Simulation summary

silicon (Fd-3m, cubic); dielectric-dependent hybrid r²SCAN; computed band-gap energy: 1.14 eV [experiment: Si (diamond, Fd-3m): band gap 1.14 eV (298 K)]
ScRh3 contact on InAs(001); r²SCAN; interfacial energy per unit area (γ_int): 0.01 J m⁻²
monoclinic Cu2SiSe3(010)/monoclinic Lu2WO6(001) interface; r²SCAN+rVV10; separation work: 1.27 J m⁻²; shortest interfacial contact distance: 1.63 Å; interface dipole potential: 0.95 eV
Al-ended V2AlC(0001) (211 MAX type) covered by Pb(111); r²SCAN+rVV10; ideal work of separation (W_sep): 1.33 J m⁻²; work of adhesion (capped at twice the metal surface energy): 0.93 J m⁻²; Young contact angle θ_Y: 0 deg; interfacial distance: 2.67 Å
monolayer PdS2 on Bi(0001); r²SCAN+rVV10; work per unit area to rigidly separate the interface: 0.364 J m⁻²; interlayer distance: 2.776 Å; WF of the contact: 4.156 eV; change in vacuum level upon adsorption of the 2D material: 0.291 eV
Si0.375Ge0.625/Si0.5Ge0.5 heterojunction, strained to Si (001); HSE06 with spin–orbit coupling; conduction band discontinuity ΔE_c (positive if higher in Si0.5Ge0.5): -0.047 eV; valence band discontinuity ΔE_v (positive if higher in Si0.375Ge0.625): 0.135 eV; computed band gap of Si0.375Ge0.625: 0.693 eV; computed band gap of Si0.5Ge0.5: 0.781 eV
Ti-ended Ti5Si3(0001) (Mn5Si3 type) covered by Rh(111); r²SCAN+rVV10 (remark: this method failed its lab check); ideal work of separation (W_sep): 5.46 J m⁻²; work of adhesion (capped at twice the metal surface energy): 5.34 J m⁻²; Young contact angle θ_Y: 0 deg
ZrO2(110) (polar orthorhombic hafnia structure) covered by Pt3Sn(111); r²SCAN+rVV10 with HSE06 band edges; E_c − E_F at the interface: 2.70 eV